Calculated properties

[HSE06-D3(BJ)//r²SCAN+rVV10 with a ωB97M-V cluster correction] α-cristobalite SiO2(101) with 4.9 single silanols per nm², etch step (*O)SiF3 + HF(g) + H2O(g) → *OH + H2O(g) + SiF4(g) (HF breaking the last Si-O back bond, with H2O as the proton's relay), 1.63 nm² cell (remark: not checked against measurements): E_coads (both molecules before reaction, negative when bound) = -1.24 eV, E_rxn (non-interacting products minus non-interacting reactants) = 0.08 eV, reaction energy from separated reactants to adsorbed products = -1.04 eV, total desorption energy of the two gaseous products = 1.12 eV